Calculated properties

DFT (r2SCAN) run on ScTa/Al₂O₃ (remark: a learned potential made the glass) finished: vacuum WF of the gate electrode with the dielectric removed = 3.027 eV, work of separation with slabs frozen at the interface geometry = 3.933 J/m^2
DFT (r2SCAN) run on crystalline W₃Hf/HfO₂, with 7 O/nm² at the interface (remark: a learned potential made the glass) finished: vacuum WF of the gate electrode with the dielectric removed = 4.717 eV, work of separation with slabs frozen at the interface geometry = 2.736 J/m^2
DFT (r2SCAN) run on crystalline Au₃V/ZrO₂ (remark: a learned potential made the glass) finished: vacuum WF of the gate electrode with the dielectric removed = 4.768 eV, work of separation with slabs frozen at the interface geometry = 1.573 J/m^2
DFT (r2SCAN) run on BaHf/ZrO₂ (remark: a learned potential made the glass) finished: vacuum WF of the gate electrode with the dielectric removed = 2.439 eV, work of separation with slabs frozen at the interface geometry = 2.733 J/m^2
DFT (r2SCAN) run on crystalline Ag₃W/HfO₂, with 4.5 O/nm² at the interface (remark: a learned potential made the glass) finished: vacuum WF of the gate electrode with the dielectric removed = 5.770 eV, work of separation with slabs frozen at the interface geometry = 3.242 J/m^2
DFT (r2SCAN) run on crystalline Ti₃Tl/Al₂O₃, with 2 O/nm² at the interface (remark: a learned potential made the glass) finished: vacuum WF of the gate electrode with the dielectric removed = 3.913 eV, work of separation with slabs frozen at the interface geometry = 2.988 J/m^2
DFT (r2SCAN) run on Pt₃Ni/HfO₂ (remark: a learned potential made the glass) finished: vacuum WF of the gate electrode with the dielectric removed = 5.161 eV, work of separation with slabs frozen at the interface geometry = 1.849 J/m^2
DFT (r2SCAN) run on crystalline Mo₃TiC₄/HfO₂ (remark: a learned potential made the glass) finished: vacuum WF of the gate electrode with the dielectric removed = 3.996 eV, work of separation with slabs frozen at the interface geometry = 1.312 J/m^2
DFT (r2SCAN) run on RuSc/Al₂O₃ (remark: a learned potential made the glass) finished: vacuum WF of the gate electrode with the dielectric removed = 2.949 eV, work of separation with slabs frozen at the interface geometry = 3.282 J/m^2
DFT (r2SCAN) run on W₃Pt/Al₂O₃ (remark: a learned potential made the glass) finished: vacuum WF of the gate electrode with the dielectric removed = 4.543 eV, work of separation with slabs frozen at the interface geometry = 2.277 J/m^2
DFT (r2SCAN) run on Zn₃Mo/Al₂O₃ (remark: a learned potential made the glass) finished: vacuum WF of the gate electrode with the dielectric removed = 4.126 eV, work of separation with slabs frozen at the interface geometry = 0.910 J/m^2
DFT (r2SCAN) run on Y3Ag on amorphous Al2O3 (remark: a learned potential made the glass) finished: vacuum WF of the gate electrode with the dielectric removed = 3.026 eV
DFT (r2SCAN) run on crystalline Os/Al₂O₃, with 4.5 O/nm² at the interface (remark: a learned potential made the glass) finished: vacuum WF of the gate electrode with the dielectric removed = 5.859 eV, work of separation with slabs frozen at the interface geometry = 1.537 J/m^2
DFT (r2SCAN) run on Mo₃Pb/ZrO₂ (remark: a learned potential made the glass) finished: vacuum WF of the gate electrode with the dielectric removed = 4.127 eV, work of separation with slabs frozen at the interface geometry = 0.748 J/m^2
DFT (r2SCAN) run on Tl₃In/HfO₂ (remark: a learned potential made the glass) finished: vacuum WF of the gate electrode with the dielectric removed = 3.462 eV, work of separation with slabs frozen at the interface geometry = 0.366 J/m^2
DFT (r2SCAN) run on largely disordered Zr3Ni on amorphous Al2O3 (remark: a learned potential made the glass) finished: vacuum WF of the gate electrode with the dielectric removed = 3.342 eV, work of separation with slabs frozen at the interface geometry = 4.015 J/m^2